Calculated properties

r2SCAN+rVV10 predicts that an m-ZrO2 (001) slab in vacuum (P21/c, 6 cation layers) (1×2 cell, bare) (remark: not checked against measurements; the k-mesh can miss a band edge) has an ionisation energy (mean of both faces) of 7.92 eV, an electron affinity (mean of both faces) of 3.60 eV and a calculated band gap (counting any surface states) of 4.33 eV.
r2SCAN+rVV10 predicts that a substrate-free HfO2 film 5 cation layers thick, cut parallel to the (001) plane of the antipolar Pbca crystal (indexed on a 10.0 × 5.2 × 5.0 Å cell, bare) (remark: the same calculation in HSE06 missed its lab check; the k-mesh can miss a band edge) has an ionisation energy (from the bulk band edge, mean of both faces) of 7.86 eV.